Calculated properties

We ran PBE0-D3(BJ)//ωB97X-D3(BJ) on the gas-phase dissociative ionization e⁻ + BMe2(OAc) → BMe(OAc)⁺ + CH3 + 2 e⁻ (remark: not checked against measurements) and found that its thermochemical threshold energy at 0 K is 9.92 eV.

We ran RPBE//PBE0-D3(BJ) on the gas-phase reaction CH3CH(CH3)NCHCHNH → CH3CHNCHCHNH + CH3 and found that its reaction enthalpy at 298 K is 245.1 kJ/mol.